DFT results

With HSE03+SOC, we obtain for ordered Ta₀.₅Nb₂.₅B₄ (C2, no. 5) a theoretical band gap of 0.0 eV.
Calculations on In₃AuTi₄ (P4/mmm, no. 123) with r2SCAN yield a theoretical band gap of 0.0 eV.
Calculations on Heusler InAg₂Ce with MVS yield a theoretical band gap of 0.0 eV.
Calculations on ordered Sc₂Hf₂.₅Zr₀.₅Co₂ (P1, no. 1) with HSE06 yield a theoretical band gap of 0.0 eV.
With PBEsol, we obtain for the (110) surface of ordered Si₀.₅Sn₀.₅ (I2₁3, no. 199) (10.1 Å thick hydrogen-passivated film) (remark: doubtful: the gap is so narrow that the bands may be crossed or inverted) a theoretical band gap of 0.1 eV.
With SCAN+rVV10, we obtain for the (100) surface of ScSbTe (I4/mmm, no. 139) (10.3 Å thin film) a theoretical band gap of 0.0 eV.
With PBEsol, we obtain for Ti₂Ga₂O₇ (P2₁/c, no. 14) a theoretical band gap of 3.3 eV.
With HSE06@PBE, we obtain for the (112̄0) surface of ordered In₀.₅Ga₀.₅P (P3m1, no. 156) (8.0 Å thin film) a theoretical band gap of 2.4 eV. Measurements on bulk In0.5Ga0.5P (alloy, F-43m) find a band gap of 1.9 eV (298 K, direct, random alloy (disordered Ga/In)).
With HSEsol, we obtain for the (100) surface of ZnRh₂Y₂ (C2/c, no. 15) (9.5 Å thin film) a theoretical band gap of 0.0 eV.
Calculations on the (112̄0) surface of NbZrHf₂N₄ (R3̄m, no. 166) (6.3 Å thin film) with PBEsol yield a theoretical band gap of 0.0 eV.
With HSE06, we obtain for the (001) surface of Ga₂Ba₃Si₄ (C2/m, no. 12) (8.8 Å thin film) a theoretical band gap of 0.0 eV.
With HSE06, we obtain for PbAuPt₂La₄ (Pmm2, no. 25) a theoretical band gap of 0.0 eV.
With HISS, we obtain for Hg₂BeTe₃ (Cmc2₁, no. 36) a theoretical band gap of 1.5 eV.
Calculations on the (112̄0) surface of ordered Hg₀.₅Zn₀.₅O (R3̄m, no. 166) (9.6 Å thin film) with HSE06 yield a theoretical band gap of 2.7 eV.
With HSE06, we obtain for SnInCuTe₃Se (P1, no. 1) a theoretical band gap of 1.1 eV.
With HSE06, we obtain for PdCs₂S₂ (Immm, no. 71) a theoretical band gap of 2.2 eV.